{"formula": "gas-phase reaction MoOF2 → MoOF + F", "xc": "a collision-limit estimate on ωB97M(2)//PBE0-D3(BJ) with Lindemann falloff", "remark": "not checked against measurements", "log10 of an upper bound on the rate constant in s⁻¹ at 300 °C, in 100 Pa of N2": -34.8}
{"formula": "gas-phase reaction IrH(CO)4 → Ir(CO)4 + H", "xc": "a collision-limit estimate on r²SCAN-D4//PBE0-D3(BJ) with Lindemann falloff", "remark": "not checked against measurements", "log10 of an upper bound on the rate constant in s⁻¹ at 300 °C, in 100 Pa of N2": -10.5}
{"formula": "gas-phase reaction RhCl(CO)2 → Rh(CO)2 + Cl", "xc": "a collision-limit estimate on CCSD(T)//PBE0-D3(BJ) with Lindemann falloff", "remark": "not checked against measurements", "log10 of an upper bound on the rate constant in s⁻¹ at 300 °C, in 100 Pa of N2": -16.2}
{"formula": "the gas-phase reaction WCl4 → WCl3 + Cl", "xc": "a collision-limit estimate on CCSD(T)//PBE0-D3(BJ) with Lindemann falloff", "remark": "not checked against measurements", "log10 of an upper bound on the rate constant in s⁻¹ at 300 °C, in 100 Pa of N2": -16.2}
{"formula": "gas-phase reaction Mo((CH3)3CN)2(N(CH3)2)2 → Mo(CH3C(CH3)N)((CH3)3CN)(N(CH3)2)2 + CH3", "xc": "a collision-limit estimate on r²SCAN-D4//PBE0-D3(BJ) with Lindemann falloff", "remark": "not checked against measurements", "log10 of an upper bound on the rate constant in s⁻¹ at 300 °C, in 100 Pa of N2": -1.7}
{"formula": "gas-phase reaction cyclo[C(CH2CH3)CH2CH2CH2CH] → cyclo[C(CH2CH3)CH2CH2CHCH] + H", "xc": "a collision-limit estimate on ωB97M(2)//PBE0-D3(BJ) with Lindemann falloff", "remark": "not checked against measurements", "log10 of an upper bound on the rate constant in s⁻¹ at 300 °C, in 100 Pa of N2": -15.6}
{"formula": "the gas-phase reaction CH3C(CH2)CCH → CH2CCCH + CH3", "xc": "a collision-limit estimate on ωB97M(2)//PBE0-D3(BJ) with Lindemann falloff", "remark": "not checked against measurements", "log10 of an upper bound on the rate constant in s⁻¹ at 300 °C, in 100 Pa of N2": -16.9}
{"formula": "the gas-phase reaction SiH2I2 → SiHI2 + H", "xc": "a collision-limit estimate on r²SCAN-D4//PBE0-D3(BJ) with Lindemann falloff", "remark": "not checked against measurements", "log10 of an upper bound on the rate constant in s⁻¹ at 300 °C, in 100 Pa of N2": -16.4}
{"formula": "gas-phase reaction Cu(hfac)(vtms) → Cu(hfac) + vtms", "case": "hfac: hexafluoroacetylacetonate, vtms: vinyltrimethylsilane, SiC5H12", "xc": "a collision-limit estimate on ωB97M(2)//PBE0-D3(BJ) with Lindemann falloff", "remark": "not checked against measurements", "log10 of an upper bound on the rate constant in s⁻¹ at 300 °C, in 100 Pa of N2": 1.8}
{"formula": "gas-phase reaction MoF6 → MoF5 + F", "xc": "a collision-limit estimate on ωB97M(2)//PBE0-D3(BJ) with Lindemann falloff", "remark": "not checked against measurements", "log10 of an upper bound on the rate constant in s⁻¹ at 300 °C, in 100 Pa of N2": -14.5}
{"formula": "gas-phase reaction AlHF2 → AlHF + F", "xc": "a collision-limit estimate on PBE0-D3(BJ) with Lindemann falloff", "remark": "not checked against measurements", "log10 of an upper bound on the rate constant in s⁻¹ at 300 °C, in 100 Pa of N2": -43.8}
{"formula": "gas-phase reaction Ta(CH3)3Cl2 → Ta(CH3)2Cl2 + CH3", "xc": "a collision-limit estimate on ωB97M-V//PBE0-D3(BJ) with Lindemann falloff", "remark": "not checked against measurements", "log10 of an upper bound on the rate constant in s⁻¹ at 300 °C, in 100 Pa of N2": -3.2}